{"compound": "SrTe2O5", "space_group": "P2_1/c", "method": "r2SCAN meta-GGA", "heat of formation [eV atom⁻¹]": -1.7}
{"compound": "In4SnS7", "space_group": "Pc", "method": "r²SCAN+rVV10", "heat of formation [eV atom⁻¹]": -0.7}
{"compound": "Hf8Co3Cu", "space_group": "C222", "method": "r2SCAN meta-GGA", "heat of formation [eV atom⁻¹]": -0.2}
{"compound": "EuGa2", "space_group": "Imma", "method": "r2SCAN meta-GGA", "heat of formation [eV atom⁻¹]": -0.6}
{"compound": "Cs2SrMgSb2", "space_group": "Ibam", "method": "r²SCAN+rVV10", "heat of formation [eV atom⁻¹]": -0.9}
{"compound": "Tl3Cd2NiF9", "space_group": "P-3m1", "method": "r²SCAN+U", "heat of formation [eV atom⁻¹]": -2.2}
{"compound": "CaNi4Sn2", "space_group": "I4/mcm", "method": "r2SCAN meta-GGA", "heat of formation [eV atom⁻¹]": -0.3}
{"compound": "La3NiZn", "space_group": "C2/m", "method": "r2SCAN meta-GGA", "heat of formation [eV atom⁻¹]": -0.2}
{"compound": "Rb3Tl3HgCl8", "space_group": "R-3m", "method": "r²SCAN+rVV10", "heat of formation [eV atom⁻¹]": -1.5}
{"compound": "C8H14Cl5InN6O3", "space_group": "P-1", "method": "r²SCAN+rVV10", "heat of formation [eV atom⁻¹]": -0.6}
{"compound": "EuIrIn4", "space_group": "Cmcm", "method": "r2SCAN meta-GGA", "heat of formation [eV atom⁻¹]": -0.5}
{"compound": "Bi2AmO4Br", "space_group": "P4/mmm", "method": "r2SCAN meta-GGA", "heat of formation [eV atom⁻¹]": -2.0}